Task: estimate the r2SCAN result for Y3GaTe2 (yttrium gallium telluride) (Immm, No. 71).
Answer: formation enthalpy -1.32 eV per atom

Q: What does r2SCANh give for ordered Sn0.25Ge0.75O2 (Immm, No. 71)?
A: The formation enthalpy is -1.80 eV per atom.

Task: estimate the optB86b-vdW result for Pd3Te4 (R-3m).
Answer: formation enthalpy -0.31 eV per atom

Q: What does r2SCAN give for ZrMoMn intermetallic (Cmcm, No. 63)?
A: The formation enthalpy is -0.10 eV per atom.

Task: estimate the r2SCAN result for LaNi2Al3 intermetallic (Cmcm, No. 63).
Answer: formation enthalpy -0.66 eV per atom

Task: estimate the rev-vdW-DF2 result for HoAlGe (holmium aluminum germanide) (Cmcm, No. 63).
Answer: formation enthalpy -0.68 eV per atom

Task: estimate the r2SCANh result for Rb2W2O7 (P21/c).
Answer: formation enthalpy -2.36 eV per atom

Q: What does r2SCAN give for Sc4Sn2C (scandium tin carbide) (I4/mmm, No. 139)?
A: The formation enthalpy is -0.85 eV per atom.